First-principles data

## the reaction HCl* → Cl* + H* on Ru(0001)
optB88-vdW//rev-vdW-DF2 results
remark: the same calculation in rev-vdW-DF2 missed its lab check; no saddle was found on the path
E_max(proposed path) − E(adsorbed reactant): 0.12 eV
apparent barrier along the proposed path, referenced to the gas-phase reactant: -0.25 eV